Simulation summary

[DD-r2SCANH] alpha-GeTe, +1% equibiaxial strain in (0001), other strain components zero: calculated minimum direct band gap = 0.998 eV
[GGA-PBEsol] ZnO2 [Pa-3], +1% biaxial strain in the (110) plane: lowest Γ-point phonon frequency excluding acoustic modes (imaginary reported as negative) = 124.8 1/cm, average ε∞ = 4.248, polarization-averaged long-wavelength refractive index = 2.061